W (Pm-3n), Mn migration by the interstitial mechanism by r2SCAN (remark: not checked against measurements) -> formation energy of the highest transition state for Mn migration, referenced to bulk Mn 6.29 eV